Calculated properties

According to HISS, B on Si's site with added H near the interface of SiO2 on the polar faces of 4H-SiC (3.7 Å into the 4H-SiC from interface 1, the Si face, (0001), of 4H-SiC against SiO2) (remark: one site in one model; shallow levels aren't counted) has a stable charge across the gap of 4H-SiC of 0.00 e.